Calculated properties

LDA gives tetragonal VTaC2 in P4/mmm a N(E) within ~0.2 eV of EF of 0.484 states/eV per atom and a mean Fermi velocity ⟨vF⟩ of 5.315 10⁵ m/s.
PBE gives tetragonal PbRu2SnO6 in P4/mmm a N(E) within ~0.2 eV of EF of 0.522 states/eV per atom, a spin polarization P close to the Fermi level of -6.63 % and a largest local magnetic moment (spin contribution) of 0.819 Bohr magnetons.
SCAN gives orthorhombic TiNb in Cmmm (+3% (010) biaxial strain) a N(E) within ~0.2 eV of EF of 1.748 states/eV per atom and a mean Fermi velocity ⟨vF⟩ of 3.504 10⁵ m/s.
PBE gives tetragonal ScZnTlC2 in P-4m2 (cell parameters taken from ScZnInC2) (remark: doubtful) a N(E) within ~0.2 eV of EF of 0.104 states/eV per atom.